compound & space group & case & method & lowest optical phonon at the zone centre (negative if imaginary) [cm⁻¹] \\
\hline
InGa$_{3}$AlN$_{5}$ & R3m, No. 160 & +1.6% equibiaxial strain in (0001), other strain components zero & r²SCAN & 70.77 \\
Cu$_{2}$CdPbO$_{2}$Te$_{2}$ & Fmm2, No. 42 & P = 2 GPa & r²SCAN & 33.82 \\